orthorhombic W3In2O12, biaxially strained by +1.5% in the (001) plane
functional: DD-RSH-CAM
theoretical band gap: 8.55 eV

TlGeP in P3m1, #156
functional: DFT (r2SCAN)
atomic volume: 26.0 A^3/atom